DFT results

When Re segregated at the Σ9 (114)[1-10] symmetric tilt grain boundary in bcc Mo (one solute atom per 0.84 nm²) is calculated with RPBE (remark: the same calculation in r2SCAN missed its lab check), the lowest segregation energy, referenced to a substitutional site in bulk Mo (negative values favour segregation) is -0.53 eV.